Simulation summary

* Na5LiF6 [C2/m], -1.5% uniaxial strain along [100], other dimensions held: DFT-PBE mean electron mass 0.59 electron masses
* TiSiC2 [#186]: DFT-PBEsol mean electron mass 0.36 electron masses
* ScAlO3 [#12], lattice parameters set to GaAlO3 values: DFT-PBE mean electron mass 1.25 electron masses
* GaAl2PAs2 [#8]: AM05 (remark: doubtful) mean electron mass 0.33 electron masses
* h-BN [#194]: vdW-DF-cx mean electron mass 0.44 electron masses
* CaTiO3 [#148]: DFT-PBE (remark: doubtful) mean electron mass 2.82 electron masses
* BaSrHf2O6 [P4/mmm], +2.4% uniaxial strain along [001]: DFT-PBEsol mean electron mass 0.46 electron masses
* ZnS [P63mc], -0.8% biaxial strain in the (0001) plane: DFT-PBEsol mean electron mass 0.17 electron masses [experimental value: unstrained ZnS (hexagonal (C6v)): electron mass = 0.28 m_e (single crystal)]
* ordered Mg0.2Cd0.4Zn0.4O [#12], uniaxially strained by -0.75% along [100]: DFT-PBE mean electron mass 0.16 electron masses
* ordered HfS1.5Se0.5 [#156]: DFT (LDA) mean electron mass 0.50 electron masses
* Cs2LiInCl6 [#123]: DFT-PBE mean electron mass 0.65 electron masses
* ordered Ga0.875Al0.125P0.375As0.625 [#6], +2% isotropic strain within the (001) plane: DFT-PBE mean electron mass 0.06 electron masses
* ordered Hf0.25Zr0.75Se2 [#38]: DFT-PBE mean electron mass 0.57 electron masses
* GaB3P4 [#215]: DFT (LDA) mean electron mass 0.23 electron masses
* Si2GeO6 [#5], uniaxially strained by -1% along [010]: optB88-vdW mean electron mass 0.53 electron masses
* CdHgBe2Se4 [P3m1]: DFT-PBE mean electron mass 0.10 electron masses
* O3-type NaCoO2: PBEsol+U (remark: doubtful) mean electron mass 1.08 electron masses
* RbAuSe [#63], +0.8% isotropic strain within the (100) plane: DFT-r2SCAN mean electron mass 0.39 electron masses
* NaLaTi2O6 [#123]: DFT-PBEsol mean electron mass 0.61 electron masses
* ordered Hf0.75Zr0.25S2 [#115]: TPSS mean electron mass 0.49 electron masses
* ordered Cd0.2Zn0.8Se [#119], [110]–[001] shear strain: +2.25%: DFT-PBE mean electron mass 0.08 electron masses
* ordered AlSe0.625S0.375 [#6], +1.6% isotropic strain within the (001) plane: GLLB-SC (remark: doubtful) mean electron mass 0.50 electron masses
* tetragonal ZrOS [#129], uniaxially strained by +2% along [110]: DFT-r2SCAN mean electron mass 0.43 electron masses
* Sc2InAlO6 [R3], +2% biaxial strain in the (0001) plane, other dimensions held: DFT (LDA) mean electron mass 0.49 electron masses